Compound	Symmetry	Theory	Width of hyperbolic range [eV]	Mean interband ε2 from 800 to 2500 nm
Sr3Au3Zn8	Immm	DFT (r2SCAN)	0.00	40
monoclinic Sc6Pt5Sn	P2/m	DFT (r2SCAN)	0.00	36